Simulation summary

We ran GGA-PBEsol on a substitutional P impurity at the Se site (P_Se) (site 2 of 3) in Ba2Se3S in P1 (site fraction 1/18) and found that its substitutional energy is 1.28 eV.
When Hf substituting for Zn in wurtzite ZnS in P63mc (1 in 18) is calculated with AM05 (remark: doubtful: it includes the strain energy of another functional's geometry), the substitutional energy is 1.79 eV.
When a substitutional Hg impurity at the Al site (Hg_Al) (site 1 of 2) in D022 Al3Ti (site fraction 1/27) is calculated with GGA-PBEsol, the substitutional energy is 1.08 eV.
When a substitutional Cl impurity at the Te site (Cl_Te) (next to 1 Cd, 2 Hg and 1 Mg) in HgCd2MgTe4 in Pm (site fraction 1/16) is calculated with GAM (remark: doubtful), the substitutional energy is -0.90 eV.